DFT results

At the ωB97M-V/SMD//B3LYP-D4 level, the first intermediate formed when aqueous H3PO4 cleaves the Si-N bond of the silicon nitride model cluster SiF3-NHSi(OH)3 (3 further explicit waters, etchant at 1 mol/L, associative path; at this point: adduct) shows a Si-N Wiberg bond order (bond to the leaving group) of 0.78, an intrinsic atomic orbital charge on the central Si of 1.98 e, an intrinsic atomic orbital charge on the leaving N of -1.22 e and a Si-O Wiberg bond order (new bond) of 0.44.
According to ωB97M-V/SMD//B3LYP-D4, the second intermediate in the aqueous cleavage of the Si-N bond of Si(NHSiH3)(NH2)2-NH2 (a cluster model of silicon nitride) by two HF (3 further explicit waters, etchant at 1 mol/L, its parts already together, associative path; at this point: adduct) has a Si-N Wiberg bond order (bond to the leaving group) of 0.73, an intrinsic atomic orbital charge on the central Si of 1.77 e, an intrinsic atomic orbital charge on the leaving N of -1.00 e and a Si-F Wiberg bond order (new bond) of 0.47.
At the ωB97M-V/SMD//B3LYP-D4 level, the fourth transition state in the aqueous cleavage of the Si-N bond of Si(NH2)3-NHBH2 (a cluster model of SiBN) by water (helped by H3PO4) (3 further explicit waters, etchant at 1 mol/L, associative path; at this point: Si-O forms and H transfer) shows a Si-N Wiberg bond order (bond to the leaving group) of 0.73, an intrinsic atomic orbital charge on the central Si of 1.78 e, an intrinsic atomic orbital charge on the leaving N of -0.95 e and a Si-O Wiberg bond order (forming bond) of 0.07.
At the ωB97M-V/SMD//B3LYP-D4 level, the fourth transition state (TS4) of F⁻ attack on the Si-N bond of the SiCN model cluster SiF3-N(CH3)SiH3 in water (3 further explicit waters, etchant at 1 mol/L, associative path; at this point: Si-N breaks) shows a Si-N Wiberg bond order (bond to the leaving group) of 0.04, an intrinsic atomic orbital charge on the central Si of 2.03 e and an intrinsic atomic orbital charge on the leaving N of -0.85 e.
At the ωB97M-V/SMD//B3LYP-D4 level, INT2 on the aqueous-phase pathway for Si–N bond breaking by H3PO4 in the Si(OH)3-NHSi(OH)3 cluster model of silicon nitride (3 further explicit waters, etchant at 1 mol/L, associative path; at this point: adduct) shows a Si-N Wiberg bond order (bond to the leaving group) of 0.43, an intrinsic atomic orbital charge on the central Si of 1.87 e and an intrinsic atomic orbital charge on the leaving N of -0.97 e.